formula	space group	case	method	remark	result
ordered GeS0.25Te0.75	R3m, rhombohedral	+1% biaxial strain in the (0001) plane	PBEsol	-	strain energy 0.943 meV atom⁻¹; avg. in-plane stress (+ = tension) 0.676 GPa
TaNi4Al3	P4/mmm	-	WC	-	density of electronic states g(E) within roughly 0.2 eV on either side of the Fermi level 0.643 states/eV per atom
Ti3Te2Se	C2/m, monoclinic	-	BEEF-vdW	-	formation enthalpy -0.78 eV/atom
LaFCl2	P63/mmc, hexagonal	+0.8% biaxial strain in the (0001) plane	HSE06+BSE	doubtful	ground-state direct-exciton binding energy 1.420 eV; energy of the lowest optically active exciton 4.773 eV; real part of the complex refractive index at 589 nm with excitonic effects 1.845
TiV2Mn	Fm-3m	on the lattice of TiV2Mo	r2SCAN	doubtful	density of electronic states g(E) within roughly 0.2 eV on either side of the Fermi level 0.629 states/eV per atom; average Fermi velocity 1.693 10⁵ m/s; spin polarization near the Fermi level -79.34 %; Voigt–Reuss–Hill shear modulus 95.04 GPa; modulus of elasticity (Hill average) 221.3 GPa; elastic stiffness constant C11 237.9 GPa
neptunium phosphide (NpP)	P-6m2, hexagonal	-	r2SCAN	-	magnetic moment per atom 1.99 μB per atom
ZrFe4Al8	I4/mmm	at 5 GPa	PBEsol+DMFT	-	largest paramagnetic-state d-shell local moment at long times 0.887 μB; instantaneous d-shell moment (maximum over sites) 1.856 μB; quasiparticle mass enhancement 2.386
CrWMn2Rh12	I4/mmm, tetragonal	-	v2-sregTM	-	density of electronic states g(E) within roughly 0.4 eV on either side of the Fermi level 0.991 states/eV per atom; spin polarization near the Fermi level 27.24 %; maximum spin magnetic moment on a single atom 3.426 μB
Ag2NiAu	P4/mmm	-	HSE06	doubtful: the average over energy may be far from the value at the Fermi level itself, and can even change the other way	density of electronic states g(E) within roughly 0.2 eV on either side of the Fermi level 0.390 states/eV per atom
Sn2H2Cl4	P21/c, monoclinic	at 2 GPa	r²SCAN+rVV10	-	me* 1.24 m_0
VAu	P4/mmm, tetragonal	-	PET-OMat-S (machine-learned potential)	not the ground state	volume per atom 15.7 A^3/atom
CuPt	Pmma	-	HSE06	-	bulk modulus B0 192 GPa